Calculated properties

Mn2YSi2 (I4/mmm) by r2SCAN meta-GGA -> averaged Y self-IFC 132 N/m, averaged Mn self-IFC 191 N/m, averaged Si self-IFC 174 N/m